Simulation summary

formula	system	functional	remark	carbon character of the conduction band edge [%]	difference in conduction band edge energy between spin channels (minority minus majority) [eV]
GaAlAs2 (P-4m2) with C on 12.5% of the Al sites (1.4×10²¹ cm⁻³)	ordered alloy, periodic array of neutral dopants, at the undoped r2SCAN lattice, no spin-orbit coupling	LAK on r2SCAN geometries	not checked against measurements	2.7	0.036